First-principles data

When La2FeSn4 in Amm2 is calculated with DFT-r2SCAN, the formation energy is -0.57 eV per atom.